## gaseous Al(CH3)(NH2)2
ωB97X-D3(BJ) results
electric dipole moment: 0.48 D